CaFe2SiP (space group I4mm), neutral Si vacancy, 25-atom cell by MS1 (remark: doubtful: the cells may be in different spin or electronic states, so their differences needn't come from the stated change) => near-Fermi-level density of states (DOS, window half-width ≈ 0.4 eV) 0.457 states/eV per atom, cell spin magnetic moment 12.12 Bohr magnetons
SrTiO3 (space group R-3, No. 148), (10-11) slab, 17.8 Å film by hybrid DFT (HSE06) => calculated electronic band gap 4.6 eV; vs lab value: SrTiO3 (perovskite): band gap 3.2 eV (n-type anode, band-gap light photon energy)
Rb4Au2SbBi (space group Amm2), neutral Au-on-Sb antisite, 32-atom cell by DFT (r2SCAN) => calculated HOMO-LUMO gap 0.000 eV
V6WGe (space group Pm-3), neutral V-on-Ge antisite, 32-atom cell, from the pure elements by DFT-PBEsol => formation enthalpy 1.6 eV